Simulation summary

Crystal	Symmetry	Theory	Result
CaNi2P2	P4/nmm	r2SCAN	calcium 3d density of states at the Fermi energy per eV per calcium atom 0.27; nickel 3d density of states at the Fermi energy per eV per nickel atom 0.74; phosphorus 3p density of states at the Fermi energy per eV per phosphorus atom 0.41
Ir2Pt	I4/mmm	r2SCAN	iridium 5d density of states at the Fermi energy per eV per iridium atom 1.23; platinum 5d density of states at the Fermi energy per eV per platinum atom 0.87
La2PtAl6	P-3m1	r2SCAN	lanthanum 5d density of states at the Fermi energy per eV per lanthanum atom 0.75; lanthanum 4f density of states at the Fermi energy per eV per lanthanum atom 0.12; platinum 5d density of states at the Fermi energy per eV per platinum atom 0.31; aluminum 3p density of states at the Fermi energy per eV per aluminum atom 0.36
Y2Au3Ga5	P-4m2	r2SCAN	yttrium 4d density of states at the Fermi energy per eV per yttrium atom 0.63; gold 5d density of states at the Fermi energy per eV per gold atom 0.084; gallium 4s density of states at the Fermi energy per eV per gallium atom 0.034; gallium 4p density of states at the Fermi energy per eV per gallium atom 0.27
CaCoPt2Si2	Cmmm	r2SCAN	calcium 3d density of states at the Fermi energy per eV per calcium atom 0.28; cobalt 3d density of states at the Fermi energy per eV per cobalt atom 0.46; platinum 5d density of states at the Fermi energy per eV per platinum atom 0.20; silicon 3p density of states at the Fermi energy per eV per silicon atom 0.24
Ba2MgAu4Sn3	P-4m2	r2SCAN	barium 5d density of states at the Fermi energy per eV per barium atom 0.55; gold 5d density of states at the Fermi energy per eV per gold atom 0.088; tin 5s density of states at the Fermi energy per eV per tin atom 0.037; tin 5p density of states at the Fermi energy per eV per tin atom 0.52
MgPd5P2	Immm	r2SCAN	palladium 4d density of states at the Fermi energy per eV per palladium atom 0.26; phosphorus 3p density of states at the Fermi energy per eV per phosphorus atom 0.49
CaLaGaGe	Amm2	r2SCAN	calcium 3d density of states at the Fermi energy per eV per calcium atom 0.30; lanthanum 5d density of states at the Fermi energy per eV per lanthanum atom 0.66; lanthanum 4f density of states at the Fermi energy per eV per lanthanum atom 0.045; gallium 4s density of states at the Fermi energy per eV per gallium atom 0.008; gallium 4p density of states at the Fermi energy per eV per gallium atom 0.31; germanium 4s density of states at the Fermi energy per eV per germanium atom 0.009